Simulation summary

[r²SCAN] a-InGaZnO4 at a low density of 4.75 g/cm³, O atom (bonded to 2 In and 1 Ga at 1.84 to 2.14 Å), no defects, quench #1 (remark: such values missed their lab check; a learned potential made the glass): electric quadrupole coupling constant C_Q of the O-17 nucleus = 4.44 MHz, electric-field-gradient (EFG) asymmetry η = 0.29